Simulation summary

[PBE0] KBiO2 (space group C2/c): E_g^PBE0 = 3.30 eV
[PBE0] double perovskite La2MgSnO6: E_g^PBE0 = 6.52 eV
[PBE0] yttrium oxide (Y2O3) (space group R-3c, rhombohedral): E_g^PBE0 = 6.77 eV; vs measured: Y2O3 (cubic, Ia-3): band gap = 5.6 eV
[PBE0] strontium orthogermanate (Sr2GeO4) (space group P21/c, monoclinic): E_g^PBE0 = 6.25 eV
[PBE0] Tl3MoH5TeO9 (space group P1, triclinic): E_g^PBE0 = 4.69 eV
[PBE0] Ac2MgThO6 (space group P21/c, monoclinic): E_g^PBE0 = 6.27 eV
[PBE0] RbAlSi2O6 (space group P21): E_g^PBE0 = 7.06 eV